formula, symmetry, method, result
TaCu2, I4/mmm, r²SCAN, "resistivity times mean free path, ρλ (in the basal plane) 5.106 10⁻¹⁶ Ω m²; resistivity times mean free path, ρλ (along c) 8.140 10⁻¹⁶ Ω m²"
tetragonal SrCuGa, P4/nmm, PBEsol, "resistivity times mean free path, ρλ (in the basal plane) 10.56 10⁻¹⁶ Ω m²; resistivity times mean free path, ρλ (along c) 48.58 10⁻¹⁶ Ω m²; Poisson's ratio (Hill average) 0.287; longitudinal speed of sound in a polycrystal 3.507 km/s; transverse speed of sound in a polycrystal 1.916 km/s; elastic Debye temperature 224.6 K"